Br-terminated Si(111) (one Br per surface Si atom), etch step (*Si)3SiBr + H2O(g) + H2O(g) → (*Si)3Si(OH) + HBr(g) + H2O(g) (H2O replacing Br, with a second H2O as the proton's relay), simulation cell of 1.15 nm² by r2SCAN+rVV10 (remark: this method missed its lab check on barriers) → ΔE‡ relative to the adsorbed reactants 1.50 eV, transition state energy ETS referenced to the free reactants 0.96 eV, E(TS) − E(adsorbed products) 1.72 eV
PH3 adsorbed on tetragonal SrTiO3(001) with a hydroxylated SrO termination carrying 3.3 OH shared between two Sr atoms and 3.3 lattice OH per square nanometre, adsorbed as the whole molecule, 0.83 per square nanometre by r2SCAN+rVV10 (remark: the real surface's reconstruction is left out; the surface is metastable, as it has a lower form) → net charge of the adsorbed species by Bader partitioning -0.02 e, change in vacuum level on adsorption 0.00 eV
indium zinc oxide (amorphous, 1 In per 3 Zn), Zn atom (bonded to 4 O; 3.87 Å from the defect) at an O vacancy (charge 0; the missing O was bonded to 1 In and 3 Zn; nearest metals In at 1.7 Å, Zn at 1.8 Å, Zn at 2.1 Å, Zn at 2.5 Å and In at 3.3 Å) by r2SCAN (remark: not checked against measurements; a learned potential made the glass; it may ionize in a larger cell; with the core hole its sign may differ) → initial-state Zn 1s core-level shift (CLS) from the mean Zn binding energy in the defect-free film 0.54 eV, Zn 1s binding energy shift without final-state effects, relative to the same atom in the absence of the defect -0.20 eV
dissociation of adsorbed AlHCl2 into adsorbed AlCl2 and H on the Al/Ru-terminated RuAl(110) surface by harmonic transition-state theory on RPBE//rev-vdW-DF2 → log₁₀ of the forward rate constant kf (s⁻¹) at 200 °C 12.5, log₁₀ of the forward rate constant kf (s⁻¹) at 300 °C 12.7, log₁₀ of the forward rate constant kf (s⁻¹) at 400 °C 12.8, log10 of the reactive sticking coefficient at 300 °C 0.0
the aqueous conversion of [Ce(C2O4)(OH)(H2O)5]⁺ (square antiprismatic, singlet, ligand bound by 2 carboxyl O) to [CeO(C2HO4)(H2O)4]⁺ (pentagonal bipyramidal, singlet, ligand bound by 2 carboxyl O, protonated at carboxyl O), balanced by liquid water; ligand, in any protonation state: oxalate by PBE0-D3(BJ)/SMD//B3LYP-D4 with no outer waters (remark: not checked against measurements) → ΔG° at 25 °C 5.1 kJ/mol
low-density amorphous structure of InGaZnO4 at 5.24 grams per cubic centimetre, Ga atom (bonded to 4 O; 3.41 Å from the defect) at an O vacancy holding two H (charge 0; as two H on metals; the missing O was bonded to 1 In, 1 Ga and 1 Zn; nearest metals Ga at 1.7 Å, Zn at 2.0 Å, In at 2.6 Å, Zn at 3.0 Å and In at 3.6 Å) by r2SCAN (remark: such values missed their lab check; a learned potential made the glass; includes a lasting rearrangement of the glass) → quadrupole interaction constant C_Q of the ⁷¹Ga nucleus 21.2 MHz, electric field gradient asymmetry parameter 0.63
InN(000-1) surface with hydrogen adatoms, reaction H* + H* → H2(g) (recombinative desorption) at two neighbouring top atoms (N-H and N-H), θ_H = 0.75 ML, cell area 1.30 nm² by transition-state theory on HSE06-D3(BJ)//r2SCAN+rVV10 (remark: r2SCAN+rVV10 missed its lab check on barriers; a spin crossing wasn't calculated) → log10 of k in 1/s for the activated step at a temperature of 400 °C -21.9, log10 of k in 1/s for the activated step at a temperature of 550 °C -15.3, log10 of k in 1/s for the activated step at a temperature of 700 °C -10.6
indium gallium oxide (amorphous, 2 In per 1 Ga), In atom (bonded to 6 O; 2.62 Å from the defect) at interstitial H (charge +1; as a hydroxyl; nearest metals Ga at 2.4 Å, In at 2.6 Å, Ga at 2.8 Å, Ga at 2.9 Å and In at 3.0 Å) by r2SCAN (remark: such values missed their lab check, which had only other elements; a learned potential made the glass) → ¹¹⁵In NQCC (C_Q) -107 MHz, electric field gradient asymmetry parameter 0.30
fluorinated monoclinic HfO2(-111), with 18.3 F per nm², surface Hf atom (bonded to 4 F and O, and to 2 N of the adsorbate; 0.3 Å above the adsorbate-free surface's top heavy atom) beside intact adsorbed Sn(NMe2)4, coverage 0.76 per nm² by r2SCAN on r2SCAN+rVV10 geometries (remark: the surface is metastable, as it has a lower form; a bond of the surface opens) → ground-state QTAIM charge of Hf 2.68 e
α-GaN, F-Ca pair (FN–CaGa), charge 0, spin 1/2, about C1 symmetry, nucleus: Ga with 4 N at 1.93 to 1.95 Å, 3.12 Å from the atom with the most spin by PBEsol on HSE06 geometries (remark: this charge is never the stable one) → nuclear quadrupole coupling constant (NQCC) of gallium-69 2.53 MHz, spin density integrated over the atom's Voronoi cell 0.013 electrons
rhombohedral perovskite LaAlO3, Sr-Mg pair (SrLa–MgAl), most stable configuration of each charge state by DD-r2SCAN (remark: rough, as the host's stress is far from linear; not checked against measurements) → P_min (q = 0), lowest principal value of the elastic dipole tensor Pij (P > 0 for expansion) 6.6 eV, intermediate eigenvalue of the elastic dipole tensor in charge state 0 (positive for lattice expansion) 18.8 eV, P1 in the 0 charge state (elastic dipole principal values ordered P1 ≥ P2 ≥ P3, positive for dilatation of the crystal) 20.4 eV
initially bare InP(110), after adsorbing 12.2 O per nm², 1.47 nm² cell by r2SCAN+rVV10 (remark: a rebuilt layer, which a real surface needn't reach) → N_broken (back bonds, per cell) 17